{"formula": "monoclinic HfO2", "case": "nearest-neighbor Cu_i–Ba_Hf pair, charge +1, spin 1, about C1 symmetry, nucleus: Cu with 4 O at 1.90 to 1.93 Å and 2 Hf at 2.55 to 2.56 Å, part of the defect and with the most spin", "xc": "DD-PBE0 on HSE06 geometries", "remark": "transition-metal guests' couplings missed their lab check; much of the isotropic part may be the PAW potential's error; the orbital term is left out, and may be large", "isotropic ⁶³Cu hyperfine coupling a [MHz]": -183}
{"formula": "alpha-Al2O3", "sg": "R-3c", "case": "Ca on Al's site next to interstitial Cu, charge +2, spin 1, about C1 symmetry, nucleus: Cu with 6 O at 1.87 to 1.92 Å and 1 Al at 2.27 Å, part of the defect and with the most spin", "xc": "PBEsol on HSE06 geometries", "remark": "transition-metal guests' couplings missed their lab check; much of the isotropic part may be the PAW potential's error; the orbital term is left out, and may be large", "isotropic ⁶³Cu hyperfine coupling a [MHz]": -171}